Simulation summary

Task: estimate the DFT-LDA result for Mn2Co3In (P-3m1).
Answer: density of states within about 0.4 eV of the Fermi level 0.871 states/eV per atom, spin polarisation near the Fermi level 52.29 % and largest spin moment on one atom 2.734 μB